{"compound": "ZnGeAsP", "space_group": "No. 24", "system": "gap: HSE06, wavelength: 589, thickness: 500", "method": "r2SCAN with independent particles and HSE06's gap", "spread in the absorption edge across light polarizations [eV]": 0.09, "optical absorption coefficient α at 589 nm [per μm]": 2.47, "photovoltaic efficiency limit for an absorber thickness of 500 nm [%]": 21.8, "independent-particle electronic dielectric constant": 10.65}
{"compound": "Mg4Ca3SrSi8O24", "space_group": "No. 3", "method": "r2SCAN, of the electrons alone, at long wavelengths", "birefringence magnitude": 0.036, "real part of the refractive index": 1.693}
{"compound": "InAl3N4", "space_group": "Cm", "method": "G0W0 with spin-orbit coupling", "calculated bandgap [eV]": 3.95}
{"compound": "GaZn2AgSe4", "space_group": "No. 121", "method": "r²SCAN", "D_calc [g/cm^3]": 5.45, "formation energy ΔE_cp relative to the most competing phases [meV/atom]": 9, "atomization energy per atom [eV per atom]": 3.03}
{"compound": "Pt3Fe13(100)", "space_group": "No. 38", "method": "r²SCAN", "surface energy σ [J m-2]": 2.39}
{"compound": "YBa5O6(10-1)", "space_group": "No. 12", "method": "r2SCAN+rVV10", "surface energy σ [J m-2]": 0.55}
{"compound": "In3S4", "space_group": "No. 227", "method": "r2SCAN, from the Fermi surface", "direction-averaged plasma frequency [eV]": 3.55}
{"compound": "Cu2Al2Te3Se", "space_group": "C2", "method": "an independent-particle absorption spectrum (r2SCAN+rVV10, shifted to HSE06's gap)", "calculated energy of the absorption threshold above the fundamental gap [eV]": 0.15, "Δn(589 nm)": 0.045, "real refractive index (589 nm)": 3.10}